{"formula": "CaF2", "sg": "Fm-3m", "case": "interstitial Cl", "xc": "DD-RSH-CAM", "remark": "a lower state may be missing; this method missed its lab check", "highest stable charge [e]": 1, "lowest stable charge [e]": -1}
{"formula": "HfZrO4", "sg": "P-1", "case": "interstitial As, an ordered alloy", "xc": "DD-RSH-CAM", "remark": "a lower state may be missing; this method missed its lab check", "highest stable charge [e]": 5, "lowest stable charge [e]": -3}
{"formula": "tetragonal GeSi₃", "sg": "P-4m2, no. 115", "case": "indium at the germanium position, chemically ordered alloy", "xc": "r²SCAN with HSE06 band edges", "remark": "this method missed its lab check", "highest stable charge [e]": 0.00, "lowest stable charge [e]": -1}
{"formula": "h-boron nitride", "case": "zinc interstitial", "xc": "HSE06", "remark": "a lower state may be missing; this method missed its lab check", "highest stable charge [e]": 2, "lowest stable charge [e]": -1}
{"formula": "beta-MoSi2", "sg": "P6222", "case": "interstitial P", "xc": "r²SCAN with HSE06 band edges", "remark": "a lower state may be missing; a further charge may be stable; this method missed its lab check", "highest stable charge [e]": 0.00, "lowest stable charge [e]": -1}
{"formula": "monoclinic hafnia", "sg": "P2₁/c, no. 14", "case": "indium at the hafnium position", "xc": "DD-RSH-CAM", "remark": "a further charge may be stable; this method missed its lab check", "highest stable charge [e]": 3}
{"formula": "zinc-blende GaSb", "sg": "F-43m", "case": "interstitial O", "xc": "DD-RSH-CAM", "remark": "a lower state may be missing; a further charge may be stable; a charge may not be stable; this method missed its lab check", "highest stable charge [e]": 0.00, "lowest stable charge [e]": -2}
{"formula": "rutile (titanium dioxide)", "case": "arsenic interstitial", "xc": "r²SCAN with HSE06 band edges", "remark": "a lower state may be missing; a charge may not be stable; a further charge may be stable", "highest stable charge [e]": 5}
{"formula": "t-zirconium dioxide", "case": "carbon at the oxygen position", "xc": "r²SCAN with HSE06 band edges", "remark": "a further charge may be stable", "highest stable charge [e]": 6, "lowest stable charge [e]": -2}
{"formula": "2H-tungsten disulfide", "case": "aluminum interstitial", "xc": "HSE06", "remark": "a lower state may be missing; a further charge may be stable; a charge may not be stable; this method missed its lab check", "highest stable charge [e]": 3}
{"formula": "zinc blende indium arsenide", "sg": "F-43m, no. 216", "case": "chromium at the indium position", "xc": "r²SCAN+rVV10 with HSE06 band edges", "remark": "this method missed its lab check", "highest stable charge [e]": 1, "lowest stable charge [e]": 0.00}
{"formula": "orthorhombic PbZrO₃ (PZO)", "sg": "Pbam, no. 55", "case": "yttrium at the lead position, 4h Wyckoff site, 8 O neighbours, mean distance 2.73 Å", "xc": "r²SCAN with HSE06 band edges", "remark": "the carriers may be the host's own; a further charge may be stable; this method missed its lab check", "highest stable charge [e]": 1}